Crystal, System, Theory, Remark, Dissociation energy at 0 K [eV]
gas-phase dissociation Nb(O)Me3⁻ → NbMe3⁻ + O, -, ωB97M-V//ωB97X-D3(BJ), not checked against measurements, 7.97
W(CO)2⁺ formation via neutral loss of CO from W(CO)3⁺ in the gas phase, -, ωB97M-V//ωB97X-D3(BJ), "not checked against measurements; unsure, as CCSD(T) disagrees; a ground state's spin is unsure", 1.93
gas-phase fragmentation of the MoOBr4⁻ anion to O⁻ and neutral MoBr4, -, ωB97M-V//ωB97X-D3(BJ), "not checked against measurements; unsure, as CCSD(T) disagrees", 7.53
the gas-phase dissociation ZnCl(iPr-amd)⁻ → ZnCl⁻ + iPr-amd, "iPr-amd: N,N'-diisopropylacetamidinato", ωB97M-V//ωB97X-D3(BJ), not checked against measurements, 1.79
gas-phase dissociation BMe2(O2CH)⁻ → BMe(O2CH) + CH3⁻, -, ωB97M-V//ωB97X-D3(BJ), not checked against measurements; the ion is at best metastable, 3.21
gas-phase dissociation Si(SiMe3)Cl3⁻ → Si(SiMe3)Cl2 + Cl⁻, -, ωB97M-V//ωB97X-D3(BJ), not checked against measurements, 1.48
TaO2⁻ + F dissociation channel of isolated TaO2F⁻, -, ωB97M-V//ωB97X-D3(BJ), not checked against measurements, 6.44
the gas-phase dissociation Mo(EtCp)H2⁻ → MoH2 + EtCp⁻, -, ωB97M-V//ωB97X-D3(BJ), not checked against measurements; a ground state's spin is unsure, 2.90